* AlGaIn2P4 (space group Cm), constrained to the In2GaAlAs4 lattice: PBE electron effective mass 0.04 m_e
* GeSi2N4 (space group P21/m), +1% biaxial strain in the (001) plane: PBEsol (remark: doubtful) electron effective mass 0.43 m_e
* CaMg2PBi (space group P3m1), +1.2% biaxial strain in the (11-20) plane: WC (remark: doubtful) electron effective mass 0.12 m_e
* TiSnPb2O6 (space group R3m): r²SCAN electron effective mass 1.01 m_e
* SnHfGeSi3N8 (space group Pm), pressure: 6 GPa: LAK electron effective mass 0.46 m_e
* AlGa3O6 (space group Cm), (100)-plane biaxial strain: +1%, cell clamped out of plane: RPBE electron effective mass 0.26 m_e
* Ga4N3Cl3, sheet: GLLB-SC electron effective mass 0.37 m_e
* ScLaO3 (space group P21/m): PBE electron effective mass 0.78 m_e
* NbS2Cl2, sheet, constrained to the NbS2Br2 lattice: PBEsol electron effective mass 1.24 m_e
* Mg2Sn2SiO8 (space group C2/m): PBE electron effective mass 0.32 m_e
* ZnHgS2 (space group Cm): PBE electron effective mass 0.07 m_e
* SbIn3O6 (space group R3): PBEsol electron effective mass 1.08 m_e